Calculated properties

product complex of the gas-phase ligand exchange Hf(N(CH3)2)3Cp + Si2H6 → HfH(N(CH3)2)2Cp + CH3N(CH3)SiH2SiH3, spin-zero state by PW6B95-D3(BJ)//ωB97X-D3(BJ) (remark: not checked against measurements) → ΔH_298 with respect to the isolated reactants -0.7 kJ/mol
otherwise clean GaAs(111)A-2×2, reaction AsH3(g) + Cl* → AsH2* + HCl(g) (exchange with a surface group; the molecule's H atom bonds to the surface group's Cl atom, and the rest of the molecule stays on the surface) at a surface Ga atom, a neighbouring As bears H, 1.66 nm² cell by ωB97M-V//r2SCAN+rVV10 (remark: not checked against measurements) → precursor-state adsorption energy before reaction (negative = bound) -0.55 eV, reaction energy from separated reactants to separated products 1.03 eV, energy of reaction from isolated reactants to adsorbed products, before any product desorbs 0.58 eV, E_des of the gaseous product 0.45 eV
tetragonal SrTiO3 (#140), molybdenum substituting for titanium, charge +1, spin 1/2, about C1 symmetry, nucleus: O with 1 Ti at 1.91 Å, 1 Mo at 2.02 Å and 2 Sr at 2.71 to 2.74 Å, 2.02 Å from the atom with the most spin by HSE06 (remark: some of the distortion may be the host's own) → ¹⁷O A-tensor eigenvalue of smallest magnitude 5.83 MHz, intermediate-magnitude principal value of the ¹⁷O hyperfine tensor 6.94 MHz, ¹⁷O principal hyperfine coupling constant (largest in magnitude) -7.30 MHz, core-polarization contribution to the ¹⁷O isotropic hyperfine coupling constant 2.51 MHz
a-Ga-Zn-O (cation ratio Ga:Zn = 2:1), O atom (bonded to 1 Ga and 2 Zn; 2.50 Å from the defect) at interstitial H (charge -1; as H on metal; nearest metals Ga at 1.7 Å, Zn at 1.8 Å, Ga at 2.2 Å, Zn at 3.0 Å and Ga at 3.1 Å) by r2SCAN (remark: such values missed their lab check; a learned potential made the glass; usually not the lowest form at this charge; the sign means little, as η is near 1) → nuclear quadrupole coupling constant C_Q of ¹⁷O 4.90 MHz, EFG asymmetry parameter η 0.99
MoCl5* dissociation to MoCl4* + Cl* over Si-precovered, Si-terminated Mo3Si(110) (8.9 adatoms/nm²), surface cell area 1.35 nm² by rev-vdW-DF2 (remark: this method missed its lab check on clean surfaces' barriers; it may split as it lands; further bonds break past the saddle) → ETS − EIS, with the adsorbed reactant as initial state 0.34 eV
reaction 5 Ni(CH2CHCH2)Cp(g) + 8 AlI3(g) + 5/2 H2(g) → Ni5Al3(s) + 5 AlCp(g) + 5 C2H2(g) + 12 I2(g) + 5 CH4(g) by rev-vdW-DF2 (remark: this method missed its lab check, putting depositions too far uphill) → ΔE_rxn (electronic) 24.47 eV, reaction free energy at 200 °C with each gas at 1 bar 16.92 eV, reaction free energy at 300 °C with each gas at 1 bar 15.42 eV, reaction free energy at 400 °C with each gas at 1 bar 13.95 eV
bixbyite In2O3, rhodium substituting for indium, 6-coordinate In site, mean In–O bond length 2.18 Å, spin-only moments 1 μB (charge +1) and 0 μB (charge 0) by DD-r2SCAN + one-dimensional multiphonon theory with HSE06 coupling (remark: other routes probably dominate; such values missed their lab check badly, and real capture can be far faster) → direct multiphonon electron capture cross-section at room temperature, charge state +1 1.3e-18 cm²
Ge4Se3S (#2), cobalt interstitial, atomically ordered alloy by DD-RSH-CAM (remark: a lower state may be missing; a less sure level; may be too deep; less sure for a partly filled d or f shell; a charge may not be stable; this method missed its lab check) → trap level Et − Ev (0/+) 1.13 eV, trap depth Ec − Et (0/+) 0.28 eV
β-Si3N4, silver interstitial, charge 0, spin 1/2, about C3h symmetry, nucleus: Si with 4 N at 1.72 to 1.77 Å, 2.71 Å from the atom with the most spin, mean of 3 alike by HSE06 (remark: the isotropic part lacks core polarization) → ²⁹Si A-tensor principal component of least magnitude 1.85 MHz, median-magnitude eigenvalue of A(²⁹Si) 4.70 MHz, largest-magnitude principal value of the ²⁹Si hyperfine tensor 5.07 MHz
MoN (#62), Be solute, rich limits from the elemental reference phases or the onset of spontaneous vacancy formation, neglecting secondary compound phases by r2SCAN (remark: this method missed its lab check; the perfect host can distort, which makes this less sure; this route is in doubt) → equilibrium Ea for Mo-vacancy-assisted diffusion from the ground-state site, Mo-rich 2.94 eV, activation energy for Mo-vacancy-mediated diffusion at equilibrium under N-rich conditions, referenced to the most stable site 1.91 eV
Ti(CH3)Cl2 on N/Ti-terminated TiN(100) by rev-vdW-DF2 → smallest bond length between Ti of the adsorbate and N of the surface 1.95 Å, minimum Ti(ads)-Ti(surf) bond distance 2.81 Å, smallest bond length between C of the adsorbate and Ti of the surface 2.46 Å, smallest bond length between Cl of the adsorbate and Ti of the surface 2.68 Å, intra-adsorbate Ti–C bond length 2.12 Å, longest C-H bond length in the adsorbate 1.11 Å
alpha-cristobalite SiO2 (101) surface carrying 4.9 × 10¹⁴ single silanols/cm², band of the O-H stretch of weakly hydrogen-bonded OH bonded to Si (the lower in wavenumber of 2 such; 2 modes per cell) at the reacting site before the step O-H* + SiMe3Cl → O-SiMe2Cl* + CH4, cell area 1.6 nm² by r2SCAN+rVV10 (remark: such values missed their lab check in r2SCAN+rVV10; rough for a hydrogen-bonded group) → band position with Morse anharmonic correction 3499 cm^-1
regular As-As bond with added NH near the interface of Al2O3 on As-terminated In0.5Ga0.5As(001), 1.2 Å into the In0.5Ga0.5As from its upper (001) interface with Al2O3, arsenic-terminated (interface 1) by HSE06 (remark: one site in one model; the passivant doesn't stay bonded at the defect) → total spin moment in charge state +2 0.00 μ_B
Ni at the Ir/α-Al2O3 coincidence phase boundary, (111) plane of Ir against the Al-terminated (0001) plane of α-Al2O3, substituting on the most compressed Ir site, one solute atom per 0.77 nm², matched at 3:1 surface cells, rotated by 30°, Al2O3 strained by -1.1% and -1.1% by r2SCAN (remark: not checked against measurements; an idealized interface, with no sites tried inside the Al2O3; the cell's two interfaces act on each other across the thin layer) → E_seg relative to a substitutional site in bulk Ir (negative if bound) -0.32 eV
clean c-TaN(100) with a distorted structure, C atom (bonded to H, 2 C and Mg; one of 4 alike) of intact adsorbed MgCp2, adsorbed at an areal density of 0.65/nm² by RPBE ΔSCF on r2SCAN+rVV10 geometries (remark: not checked against measurements; the thin slab distorts; the surface is metastable, as it has a lower form; partly dissociated, with a bond stretched by over 18%; the slab is probably too thin, so it may be 0.4 eV off) → core-level C 1s binding-energy shift (relative to C bonded to H, 2 C and Mg in gaseous MgCp2, after adding the adsorbate-free surface's work function) -1.58 eV
zinc-blende CdTe (F-43m), F on Te's site next to a vacancy of Cd, charge +1, atom: F with 2 Cd at 2.20 Å, part of the defect by r2SCAN ΔSCF (remark: such values missed their lab check, which had only other elements) → F 1s XPS chemical shift vs. F on the Te site (q = +1) -0.08 eV, F 1s BE shift due to initial-state effects, relative to the F-on-Te defect at q = +1 -0.12 eV, final-state contribution to the F 1s core-level shift relative to F on the Te site in charge state +1 0.04 eV
N vacancy in the near-interface region of Si3N4 on polar-face Al0.25Ga0.75N, 0.8 Å into the Al0.25Ga0.75N from interface 2, the N face, (000-1), of Al0.25Ga0.75N against Si3N4, total charge +2, reaction: H in the N vacancy → the vacancy + H on a nearby anion by HISS + transition-state theory with a kT/h prefactor (remark: one path at one site in one model; not checked against measurements) → log10 of the ZPE-corrected forward rate constant in s⁻¹ at 125 °C -13.9, log10 of the ZPE-corrected forward rate constant in s⁻¹ at 400 °C -2.7, log10(k_reverse [s⁻¹]) at 125 °C, incl. ZPE -30.5, log10(k_reverse [s⁻¹]) at 400 °C, incl. ZPE -12.5
S diffusion in the Ir bulk by r2SCAN (remark: this method missed its lab check) → energy penalty for substitutional occupancy by S relative to its most stable state there 0.00 eV, excess energy of the S_Ir–V_Ir defect complex over the most favorable S state there 0.74 eV
amorphous 1:3:6 indium-gallium-zinc oxide, Zn atom (bonded to 4 O; to 5 O without the defect; 2.14 Å from the defect) at an O vacancy (charge +2; the missing O was bonded to 1 Ga and 3 Zn; nearest metals Ga at 2.0 Å, Zn at 2.1 Å, Zn at 2.7 Å, Zn at 2.8 Å and Ga at 3.4 Å) by HSE06 on r2SCAN geometries (remark: such values missed their lab check; a learned potential made the glass; the sign means little, as η is near 1) → ⁶⁷Zn quadrupole coupling C_Q (eQV_zz/h) -37.5 MHz
bare Si0.5Ge0.5(100)-p(2×2) with asymmetric dimers, one impact of a neutral 35 eV Ar atom, incident along the normal, aimed at a point 0.1 Å from the highest Si atom, on a line that passes 0.10 Å from Si 0.9 Å below the top and 1.97 Å from Ge 3.1 Å below the top, slab at 0 K, at the moment of the greatest force on the projectile by RPBE on r2SCAN geometries (remark: not checked against measurements; one trajectory, not a mean) → E_pot relative to the resting slab plus the isolated projectile 17.43 eV
gaseous NiHF, name: fluorohydridonickel by binary-encounter-Bethe (BEB) theory on G0W0 levels//ωB97X-D3(BJ) (remark: not checked against measurements) → maximum total electron ionization cross section σ_max 5.06 Å², peak position of the electron-impact ionization cross section 114 eV
monolayer of SnS-type PbSnTe2 whose upper sublayer holds Sn and Te and whose lower sublayer holds Pb and Te, zigzag-polarized form, at the polar phase's lattice by r2SCAN+rVV10 (remark: not checked against measurements) → energy relative to the polar phase 3.16 meV per 4-atom cell
amorphous Ga-Zn oxide (Ga:Zn = 1:2), Ga atom (bonded to 4 O; 3.13 Å from the defect) at interstitial H (charge -1; as H on metal; nearest metals Zn at 1.7 Å, Zn at 1.7 Å, Zn at 2.6 Å, Ga at 2.7 Å and Zn at 2.7 Å) by LAK on r2SCAN geometries (remark: such values missed their lab check; a learned potential made the glass; usually not the lowest form at this charge) → ⁷¹Ga quadrupole coupling constant (C_Q) 25.2 MHz
the aqueous cleavage of the Mo-O bond of MoO2(OH)-OMoO2OH (a cluster model of MoO3) by HF2⁻, 3 further explicit waters, etchant at 1 mol/L, a path on which the metal first binds the new group by ωB97M-V/C-PCM//B3LYP-D4 (remark: this method missed its lab check; includes the metal's uptake of water; the metal may hold too few waters; forms with a further bridge, which can be much lower, were left out) → Gibbs free energy of association of the separated reactants into the reactant complex at 25 °C -42.6 kJ/mol, Gibbs free energy at 25 °C of intermediate Int1 (after the metal binds a new ligand other than water, before bond cleavage) referenced to the infinitely separated reactants -50.0 kJ/mol, Gibbs free energy of TS3 (Mo-O bond cleavage) relative to the separated reactants at 25 °C -42.2 kJ/mol
AlH(CH3)Cl* → AlH(CH3)* + Cl* on the Al-terminated Ni2Al3(10-11) surface by RPBE//rev-vdW-DF2 (remark: this method puts whole depositions too far uphill) → ΔE_rxn (species adsorbed separately) -0.18 eV
gas-phase ion-pair formation e⁻ + Te(NMe2)2 → Te(NMe2)⁻ + NMe2⁺ (rearranged) + e⁻ by r2SCAN-D4//ωB97X-D3(BJ) (remark: not checked against measurements) → thermochemical reaction threshold ΔE(0 K) 5.94 eV
HfZrO4 (#7), complex of magnesium substituting for hafnium and a hydrogen interstitial, spin-polarized, total moment 1 μB at charge state -2 and 0 μB at charge state -3 by HISS (remark: one charge is never the lowest (negative U); the pair isn't bound at some charges; such values missed their lab check) → vertical photoionisation energy for electron release from charge state -3 5.21 eV
bond scission in a free SeCl(NiPr2) molecule to form SeCl and NiPr2 by ωB97M-V//ωB97X-D3(BJ) (remark: not checked against measurements) → bond dissociation energy D_0 2.29 eV
amorphous 1:2:1 indium-gallium-zinc oxide, O atom (bonded to 3 In; 3.01 Å from the defect) at interstitial H (charge +1; as a hydroxyl; nearest metals Zn at 2.4 Å, Ga at 2.4 Å, In at 2.6 Å, In at 2.6 Å and In at 2.7 Å) by HSE06 on r2SCAN geometries (remark: such values missed their lab check; a learned potential made the glass) → nuclear quadrupole coupling constant C_Q of ¹⁷O 5.31 MHz
solid AlF3 (R-3c), etch reaction AlF3(s) + 3 iPrOH(g) → Al(OiPr)3(g) + 3 HF(g) by rev-vdW-DF2//r2SCAN+rVV10 (remark: only r2SCAN+rVV10 has a lab check's verdict) → overall reaction energy, normalized per atom removed 4.25 eV
wurtzite GaN with Be on 12.5% of the cation sites and Sn on 12.5% of the cation sites, stress-free, one quasi-random Ga36Be6Sn6N48 cell, uniform polarization reversal through the layered hexagonal structure by r2SCAN+rVV10 (remark: this method missed its lab check; real films switch at far lower fields) → intrinsic coercive field from max. dE/dP along the path, forward switching 32.7 MV/cm, ideal coercive field from the steepest point of the switching energy profile, backward 32.9 MV/cm
amorphous-phase Ga2O3, O atom (bonded to 3 Ga at 1.83 to 1.92 Å) (the higher in coupling of 2 such), no defects, quench #5 by LAK on r2SCAN geometries (remark: such values missed their lab check; a learned potential made the glass) → nuclear quadrupole coupling constant C_Q of ¹⁷O 5.82 MHz